Computed values

In₂Zn (#140)
functional: PET-OMAD-S (machine-learned potential)
volume: 21.5 Å³/atom

ordered Cd₀.₁₂₅Zn₀.₈₇₅O (#38)
functional: MACE-MPA-0 (machine-learned potential)
shear modulus (Hill average): 36.54 GPa
Young's modulus (Hill average): 99.50 GPa
Poisson's ratio (Hill average): 0.362
longitudinal speed of sound in a polycrystal: 5.480 km/s
transverse speed of sound in a polycrystal: 2.551 km/s
elastic Debye temperature: 364.6 K

NbHf₃N₂ (#38)
functional: PBE
density of states within about 0.2 eV of the Fermi level: 0.377 states/eV per atom

ZnNi₆O₈ (#2)
functional: PBE+U
net moment: 0.40 μB/atom